Calculated properties

Al substituting for Zn in B2 ScZn (Pm-3m) (1 in 16) was studied in r²SCAN+D3(BJ)-ATM, where its near-Fermi-level density of states (DOS, window half-width ≈ 0.4 eV) equals 0.720 states/eV per atom.